{"formula": "ZrTi3Co2Ni2Ge4", "sg": "Pm, No. 6", "xc": "r2SCAN+rVV10", "density of states within about 0.4 eV of the Fermi level [states/eV per atom]": 0.683, "energy of mixing from Zr2CoNiGe2 and Ti2CoNiGe2 in the Pmc21 structure [meV/atom]": 12.49}
{"formula": "Au3In4Sn2", "sg": "P-3m1, No. 164", "xc": "DFT-PBEsol", "density of states within about 0.4 eV of the Fermi level [states/eV per atom]": 0.360}
{"formula": "Ca2Zn3Ga4Sn", "sg": "C222, No. 21", "xc": "DFT-PBEsol", "density of states within about 0.4 eV of the Fermi level [states/eV per atom]": 0.248}
{"formula": "FePt4", "sg": "I4/m, No. 87", "xc": "DFT-HSE06", "density of states within about 0.4 eV of the Fermi level [states/eV per atom]": 0.585, "spin polarisation near the Fermi level [%]": -47.82, "largest spin moment on one atom [μB]": 3.749}
{"formula": "La2Ir4SbAs3", "sg": "P-4m2, No. 115", "case": "neutral Sb_As (5-fold site), 30-site supercell", "xc": "DFT-r2SCAN", "density of states within about 0.4 eV of the Fermi level [states/eV per atom]": 0.487}
{"formula": "IrGe4", "sg": "P3121", "case": "Re substituting for Ge (site 2 of 3), 1 in 24", "xc": "DFT-HSE06", "density of states within about 0.4 eV of the Fermi level [states/eV per atom]": 0.243}
{"formula": "Ba2YbReO6", "sg": "Fm-3m, No. 225", "case": "neutral V_O, 40-site supercell", "xc": "DFT-HSE06", "density of states within about 0.4 eV of the Fermi level [states/eV per atom]": 0.428}
{"formula": "MgPt2Pd8", "sg": "P-1, No. 2", "case": "neutral V_Pd (site 4 of 4), 33-site supercell", "xc": "BEEF-vdW", "density of states within about 0.4 eV of the Fermi level [states/eV per atom]": 1.293}
{"formula": "HfCo2BGe", "sg": "I4mm, No. 107", "xc": "HISS", "density of states within about 0.4 eV of the Fermi level [states/eV per atom]": 0.217}
{"formula": "Nb8CuRh7", "sg": "C2/m, No. 12", "case": "well-separated dopants", "xc": "HISS", "density of states within about 0.4 eV of the Fermi level [states/eV per atom]": 0.643}
{"formula": "B20 PtAl", "case": "Mg_Al, substituted fraction x = 1/16", "xc": "DFT-r2SCAN", "density of states within about 0.4 eV of the Fermi level [states/eV per atom]": 0.269}
{"formula": "SrPt2ZnIn", "sg": "I-4m2, No. 119", "case": "Cd_Zn, substituted fraction x = 1/5", "xc": "DFT-r2SCAN", "density of states within about 0.4 eV of the Fermi level [states/eV per atom]": 0.413}
{"formula": "Sc2Se", "sg": "P-3m1, No. 164", "case": "neutral Sc_i, 27-site supercell", "xc": "DFT-PBEsol", "remark": "doubtful: a label or description may not fit the structure that was computed", "density of states within about 0.4 eV of the Fermi level [states/eV per atom]": 1.005}
{"formula": "SnGePbSi5", "sg": "Cm, No. 8", "xc": "DFT-PBEsol", "density of states within about 0.4 eV of the Fermi level [states/eV per atom]": 0.111}
{"formula": "WTlOBr4", "sg": "C2/m, No. 12", "case": "neutral V_Br (site 2 of 2), 28-site supercell", "xc": "r2SCAN+rVV10", "density of states within about 0.4 eV of the Fermi level [states/eV per atom]": 0.581}
{"formula": "Zn2In3", "sg": "P63/mmc", "case": "neutral In-on-Zn antisite, 30-atom cell", "xc": "HISS", "density of states within about 0.4 eV of the Fermi level [states/eV per atom]": 0.311}
{"formula": "Hf3ZrN", "sg": "Pm-3m", "xc": "DFT-PBEsol", "density of states within about 0.4 eV of the Fermi level [states/eV per atom]": 0.818}
{"formula": "Hf2Ni9Sn", "sg": "P4/mmm", "xc": "BEEF-vdW", "remark": "doubtful", "density of states within about 0.4 eV of the Fermi level [states/eV per atom]": 0.326}
{"formula": "Ti2TaB6", "sg": "P-31m, No. 162", "case": "neutral Ta_Ti, 54-site supercell", "xc": "rMS-RPBEl", "density of states within about 0.4 eV of the Fermi level [states/eV per atom]": 0.222}
{"formula": "CrB-type MnB", "case": "Cu_Mn, substituted fraction x = 1/12", "xc": "AM05", "density of states within about 0.4 eV of the Fermi level [states/eV per atom]": 0.664, "spin polarisation near the Fermi level [%]": 19.61, "net spin moment of the cell [μB]": 17.72, "largest spin moment on one atom [μB]": 1.765}
{"formula": "MnAl5", "sg": "P21/m", "case": "neutral Al interstitial, 36-atom cell", "xc": "DFT-HSE06", "density of states within about 0.4 eV of the Fermi level [states/eV per atom]": 0.271}
{"formula": "BaPtZn4", "sg": "Pmma, No. 51", "case": "neutral V_Zn (site 2 of 3), 24-site supercell", "xc": "optPBE-vdW", "density of states within about 0.4 eV of the Fermi level [states/eV per atom]": 0.472}
{"formula": "Mo5Al3", "sg": "C2/c, No. 15", "xc": "BEEF-vdW", "density of states within about 0.4 eV of the Fermi level [states/eV per atom]": 0.610}
{"formula": "Hf5Ge4", "sg": "P6_3/mcm, No. 193", "case": "neutral V_Hf (8-fold site), 36-site supercell", "xc": "DFT-PBEsol", "density of states within about 0.4 eV of the Fermi level [states/eV per atom]": 0.450}
{"formula": "TiIrSi", "sg": "Pnma, No. 62", "xc": "optB86b-vdW", "density of states within about 0.4 eV of the Fermi level [states/eV per atom]": 0.652}
{"formula": "YSi2", "sg": "P6/mmm, No. 191", "xc": "SCAN", "density of states within about 0.4 eV of the Fermi level [states/eV per atom]": 0.517}
{"formula": "MoFe4", "sg": "I4/m, No. 87", "case": "neutral Fe_Mo, 25-site supercell", "xc": "DFT-r2SCAN", "remark": "doubtful", "density of states within about 0.4 eV of the Fermi level [states/eV per atom]": 0.583, "spin polarisation near the Fermi level [%]": -6.69, "net spin moment of the cell [μB]": 47.01, "largest spin moment on one atom [μB]": 2.559}
{"formula": "SnSi5C4Ge2", "sg": "Pmm2, No. 25", "case": "N_C (site 1 of 4), substituted fraction x = 1/16", "xc": "DFT-PBEsol", "density of states within about 0.4 eV of the Fermi level [states/eV per atom]": 0.175}
{"formula": "ScPd6Sb", "sg": "P4/mmm, No. 123", "xc": "r2SCAN+D3(BJ)-ATM", "density of states within about 0.4 eV of the Fermi level [states/eV per atom]": 0.390}
{"formula": "NbIr", "sg": "P4/mmm, No. 123", "case": "Na_Ir, substituted fraction x = 1/16", "xc": "SOGGA", "density of states within about 0.4 eV of the Fermi level [states/eV per atom]": 0.763}
{"formula": "Ta3B4", "sg": "Immm", "xc": "HISS", "density of states within about 0.4 eV of the Fermi level [states/eV per atom]": 0.220}
{"formula": "HfSe3", "sg": "P2_1/m, No. 11", "case": "Mg_Hf, Mg doping level: 6.25%", "xc": "rVV10", "density of states within about 0.4 eV of the Fermi level [states/eV per atom]": 0.223}